Computed values

Si GB diffusion in fcc Ir (along the Σ3(112)[1-10] STGB) / r2SCAN (remark: this method missed its lab check) / E_segr vs the solute in its ground-state site in bulk Ir (<0 = bound): -0.50 eV
O diffusion along the coincidence interface of Ir(111) with O-terminated α-quartz SiO2(0001), 13:4 coincidence cell, rotation angle 13.9°, SiO2 strained by -0.4% and -0.4% / RPBE (remark: the same calculation in r2SCAN missed its lab check; an idealized interface; metastable, as the host can rebuild around the defect) / E_segr vs the solute in its ground-state site in bulk Ir (<0 = bound): -2.82 eV